Calculated properties

According to GGA-PBE, the (11-20) surface of Al2CS (P3m1) (6.9 Å film) has an electron affinity of 3.38 eV.

Measurements on MgO (Fm-3m) find an ionisation energy of 6.7 eV (MIES). At the SCAN level, the (001) surface of MgO (Fm-3m) (6.3 Å film) shows an ionization energy of 5.50 eV.

Experiment gives TiO2 (rutile, P42/mnm) a mean surface energy of 2.2 J/m² (calorimetry). According to Buckingham (force field), the (110) face of rutile (TiO$_{2}$) (film 9.7 angstroms in thickness) has a surface energy of 1.80 J/m2.

According to PET-MAD-S 1.6 (machine-learned potential), Al$_{5}$InP$_{2}$As$_{3}$Sb (P1) has a shear modulus (Hill average) of 36.41 GPa, a Young's modulus (Hill average) of 92.21 GPa, a highest zone-centre vibration of the computed cell of 403.4 cm⁻¹, an energy of mixing from Al6P2As3Sb and In6P2As3Sb in the Cm structure of -1.810 meV/atom, a Poisson's ratio (Hill average) of 0.266 and a Vickers hardness (empirical estimate) of 5.497 GPa.

According to HSE06@PBE, the (010) face of HfSnO$_{4}$ (Cmmm) (film 13.7 angstroms in thickness) has a calculated band gap of 3.66 eV.

According to GGA-PBEsol, a neutral Ti vacancy (site 1 of 3) in Ti$_{3}$MoSi$_{4}$ (Pmmm) (biaxially strained by -1.5% in the (010) plane (ordered-cell indices), supercell of 32 atoms) has a density of states within about 0.4 eV of the Fermi level of 0.605 states/eV per atom.

Measurements on GaSe (phase not stated) find an ionisation energy of 5.4 eV. At the DFT-LDA level, a sheet of 4H-GaSe (3L) shows an ionization energy of 5.52 eV.

According to GGA-PBE, KHgSb (P63/mmc) has a volume of 36.9 Å³/atom.

Measurements on Al0.5In0.5N (alloy, wurtzite, P63mc) find an optical gap of 2.56 eV (film, sputtered on sapphire, degenerate n-type 10^20-10^21 cm-3, Burstein-Moss shifted). According to GGA-PBE, InAlN2 (Pmn21) has a calculated band gap of 0.98 eV.

At the r²SCAN level, O substituting for H in fluorite-type ScH2 (Fm-3m) (3.12% O) shows a lattice constant a of 4.788 Å, a mean distance from the doped site to its 4 nearest neighbours of 2.063 Å and a change in volume per atom of 1.038 %.

At the r²SCAN level, a neutral Pt vacancy (site 2 of 3) in PdPtGe (P1) (supercell size: 27 atoms, reference: pure elements) shows a defect formation energy of 0.87 eV.

According to GGA-PBEsol, the (010) face of ZrTiSi$_{4}$ (Amm2) (film 5.4 angstroms in thickness) has a surface energy of 2.24 J/m2.

At the PET-OMat-S (machine-learned potential) level, Co$_{4}$Ni$_{3}$Cu$_{5}$ (Pmm2) shows a bulk modulus of 177 GPa.

At the DFT-LDA level, a sheet of YBiI$_{6}$ (R3) (number of layers: 1) shows a cleavage energy of 0.13 J/m2.

At the PW91 level, Mg$_{2}$Cd$_{2}$S$_{2}$TeSe (Pm) shows a hole mass (harmonic mean over directions) of 0.420 m_e.

At the PBEsol+D3(BJ) level, Ba2CuHgS4 (P4/mmm) (remark: doubtful) shows a density of states within about 0.4 eV of the Fermi level of 0.122 states/eV per atom.